{"compound": "clean stepped Si(001)-2×1 with rebonded SB steps", "system": "reaction SiH2Cl2(g) → SiHCl2* + H* (dissociative adsorption) at two neighbouring rebonded atoms at a step's foot (bare Si and bare Si), A = 4.73 nm² per surface cell", "method": "transition-state theory on HSE06-D3(BJ)//r2SCAN+rVV10", "remark": "r2SCAN+rVV10 missed its lab check on barriers; the steps were kept buckled, though a level form with spins is lower in some methods", "lg(r/s⁻¹) per free surface site, gas → TS, 1 Torr, 800 °C": 4.1, "lg(r/s⁻¹) per free surface site, gas → TS, 1 Torr, 1000 °C": 3.8, "log10 of the rate constant in s⁻¹ from the adsorbed state at 400 °C": 10.8, "log10 of the rate constant in s⁻¹ from the adsorbed state at 600 °C": 11.0, "log10 of the rate constant in s⁻¹ from the adsorbed state at 800 °C": 11.2, "log10 of the rate constant in s⁻¹ from the adsorbed state at 1000 °C": 11.4}